| compound | space group | system | functional | remark | result |
|---|---|---|---|---|---|
| amorphous ZrO2 on amorphous Al2O3 | - | O atom (bonded to 4 Zr at 2.15 to 2.68 Å; 5.1 Å from the defect's centre; 5.1 Å into the amorphous ZrO2 from the other interface) at an O vacancy (charge 0; 5.6 Å into the amorphous ZrO2 from the interface) in a stack | PBEsol ΔSCF on HSE06 geometries | atoms' shifts narrowly missed their lab check; one small model of the interface | change in the same atom's O 1s binding energy on introducing the defect -0.08 eV; O 1s chemical shift due to initial-state effects, relative to the same atom in the defect-free system -0.05 eV; final-state (screening) contribution to the O 1s binding energy shift relative to the same atom in the defect-free structure -0.03 eV |
| indium zinc oxide (amorphous, 1 In per 2 Zn) | - | O atom (neighbours Zn at 1.98 Å (which has 4 O), Zn at 2.05 Å (4 O), Zn at 2.09 Å (5 O), In at 2.33 Å (5 O)), pristine structure from quench run 5 | HSE06 ΔSCF on r²SCAN geometries | not checked against measurements; a learned potential made the glass | ΔBE(O 1s) relative to the O mean in the defect-free film -0.39 eV |
| TiN(111), with a full layer of NH in the places of the next N | - | O atom (bonded to 2 O, and to Ti of the surface) of intact adsorbed O3, coverage 1.08 per nm² | RPBE ΔSCF on r²SCAN+rVV10 geometries | not checked against measurements; an idealized termination; at best metastable, as a reacted form is lower; a bond of the surface opens | core-level O 1s binding-energy shift (relative to O bonded to 2 O in gaseous O3, after adding the adsorbate-free surface's work function) -10.68 eV |
| indium gallium oxide (amorphous, 3 In per 1 Ga) | - | O atom (neighbours Ga at 1.86 Å (which has 4 O), Ga at 1.94 Å (5 O), In at 2.23 Å (3 O); 2.61 Å from the defect) at an O vacancy with one H 2.6 Å away (charge -1; as H on metal; the missing O was bonded to 3 In; the metals nearest to the vacant site are In at 1.6 Å, In at 2.2 Å, In at 2.5 Å, In at 2.8 Å and Ga at 3.0 Å) | r²SCAN ΔSCF | not checked against measurements; a learned potential made the glass; it may ionize in a larger cell; metals trap two of the electrons, and in HSE06 such forms are almost never as stable as charge +1; without the cell's charged background, about 0.2 eV higher per unit of positive charge | ΔBE(O 1s) relative to the O mean in the defect-free film 0.18 eV |
| amorphous Al2O3 on amorphous In3GaZn2O8 | - | O atom (bonded to 3 Al at 1.76 to 1.90 Å; 3.4 Å from the defect's centre; 3.4 Å into the amorphous Al2O3 from the interface) at an O vacancy (charge 0; 2.1 Å into the amorphous Al2O3 from the interface) in a stack | r²SCAN ΔSCF on HSE06 geometries | atoms' shifts narrowly missed their lab check; one small model of the interface | EB − ⟨EB⟩ for O 1s (average taken inside the amorphous Al2O3 without the defect) -0.60 eV |
| HfO4Zr | Pc, No. 7 | missing O atom neighboring Sr replacing Hf, polar orthorhombic phase, Hf and Zr in alternate (001) planes, charge -2, on the O site with 2 Hf at 2.04 to 2.13 Å and 1 Zr at 2.17 Å, atom: O with 2 Zr at 2.08 to 2.22 Å, 1 Hf at 2.12 Å and 1 Sr at 2.52 Å, 2.5 Å from the defect | HSE06 ΔSCF on r²SCAN geometries | such values missed their lab check | oxygen 1s core-electron binding energy minus its value at the same site in the defect-free lattice -0.84 eV; O 1s core-level shift with respect to the site-averaged pristine bulk value -0.59 eV |
| amorphous Al2O3 between W(110) electrodes with 6.2 more O per nm² | - | added O atom (bonded to 3 W at 2.06 to 2.17 Å and 1 Al at 2.17 Å; 1.4 Å outside the electrode's outer plane) at interstitial O (1.4 Å outside the electrode's outer plane) in a stack | PBEsol ΔSCF on r²SCAN geometries | atoms' shifts narrowly missed their lab check; one small model of the interface; the stack has a lower, rebuilt form; the shift's zero is unsure by a few tenths of an eV | O 1s binding energy shift with respect to the average in defect-free amorphous Al2O3 at 3–5.5 Å from the metal -1.10 eV; initial-state part of the O 1s XPS chemical shift, measured from the mean line position 3–5.5 Å away from the metal in amorphous Al2O3 with the defect absent 0.66 eV; final-state contribution to the O 1s core-level shift relative to the average line 3 to 5.5 Å from the metal in defect-free amorphous Al2O3 -1.76 eV |
| baddeleyite-type HfO2 | - | Te replacing O, charge +2, on the O site with 3 Hf at 2.04 to 2.14 Å, atom: O with 3 Hf at 2.09 to 2.26 Å and 1 Te at 2.21 Å, 2.2 Å from the defect | HSE06 ΔSCF on r²SCAN geometries | such values missed their lab check | oxygen 1s core-electron binding energy minus its value at the same site in the defect-free lattice 0.69 eV; O 1s core-level shift with respect to the site-averaged pristine bulk value 0.43 eV |
| amorphous SiO2 terminated with 2.1 OSiMe3 and 2.1 OH per nm² | - | O atom (in C11H20O2; bonded to H and C; donating an H bond to O) of reacted 2,2,6,6-tetramethyl-3,5-heptanedione (enol) (turned into C12H23O2 (with CH3 from the slab, on Si)), coverage 0.69 × 10¹⁴ cm⁻² | HSE06 ΔSCF on r²SCAN+rVV10 geometries | not checked against measurements; one small patch, and a learned potential made the glass; the surface is metastable, as it has a lower form; other products may be lower | core-level O 1s binding-energy shift (relative to O bonded to H and C in gaseous Hthd) -0.90 eV |
| amorphous HfO2 film on amorphous InGaZnO4 | - | O atom (bonded to 1 Ga at 1.85 Å, 1 Zn at 1.96 Å and 1 In at 2.15 Å; 2.6 Å from the defect's centre; 5.2 Å into the amorphous InGaZnO4 from the interface) at an O vacancy (charge 0; 6.3 Å into the amorphous InGaZnO4 from the interface) in a stack | HSE06 ΔSCF | atoms' shifts narrowly missed their lab check; one small model of the interface; includes a wider rearrangement of the stack | change in the same atom's O 1s binding energy on introducing the defect -0.22 eV |
| interface model of monoclinic HfO2(001) on a-SiO2 | - | O atom (bonded to 2 Si at 1.64 Å with an angle of 136°; 4.6 Å from the defect's centre; 4.1 Å into the amorphous SiO2 from the other interface) at an O vacancy (charge 0; 6.2 Å into the amorphous SiO2 from the interface) in a stack | PBEsol ΔSCF on HSE06 geometries | atoms' shifts narrowly missed their lab check; one small model of the interface | change in the same atom's O 1s binding energy on introducing the defect -0.06 eV; O 1s chemical shift due to initial-state effects, relative to the same atom in the defect-free system -0.06 eV; final-state (screening) contribution to the O 1s binding energy shift relative to the same atom in the defect-free structure 0.00 eV |
| indium gallium oxide (amorphous, 2 In per 1 Ga) | - | O atom (neighbours Ga at 1.88 Å (which has 5 O), Ga at 1.91 Å (5 O), In at 2.20 Å (6 O), In at 2.46 Å (6 O)), pristine structure from quench run 7 | HSE06 ΔSCF on r²SCAN geometries | not checked against measurements; a learned potential made the glass | ΔBE(O 1s) relative to the O mean in the defect-free film -0.19 eV |